Compound & Space group & System & Functional & Result \\
\hline
CrSi & P213 & neutral Si-on-Cr antisite, 32-atom cell, Si-rich & DFT (PBEsol) & defect formation energy 0.40 eV \\
L12 LaPd$_{3}$ & Pm$\bar{3}$m, No. 221 & (111) face, 9.6 Å thick film & DFT (PBE) & work function 3.52 eV \\
AlGa$_{2}$P$_{3}$ & Imm2, No. 44 & (100) face, 3.9 Å thick film & DFT (PBEsol) & electron affinity 3.84 eV \\
defect chalcopyrite mercury gallium selenide & - & substitutional Sb impurity at the Se site, sublattice concentration 1/20 & DFT (r2SCAN) & substitution energy 1.85 eV \\
CuTa & P$\bar{6}$m2, No. 187 & (11$\bar{2}$0) face, 7.0 Å thick film & PET-MAD-S 1.6 (machine-learned potential) & surface energy 2.00 J/m2 \\
Fe$_{2}$In$_{3}$S$_{8}$Sc & R$\bar{3}$m, No. 166 & - & MACE-MPA-0 (machine-learned potential) & shear modulus (Hill average) 27.80 GPa; Young's modulus (Hill average) 74.29 GPa; highest zone-centre vibration of the computed cell 294.6 cm⁻¹; energy of mixing from FeIn2S4 and FeSc2S4 in the Fd-3m structure 15.95 meV/atom; Poisson's ratio (Hill average) 0.336; longitudinal speed of sound in a polycrystal 5.189 km/s \\
As$_{2}$MgSn & R3m, No. 160 & - & SevenNet-l3i5 (machine-learned potential) & elastic constant C44 10.78 GPa; Poisson's ratio (Hill average) 0.358; longitudinal speed of sound in a polycrystal 3.772 km/s; transverse speed of sound in a polycrystal 1.773 km/s; elastic Debye temperature 194.4 K \\
theta-Al$_{2}$Cu & I4/mcm, No. 140 & (101) face, 9.4 Å thick film & r²SCAN+D3(BJ) & work function 4.61 eV \\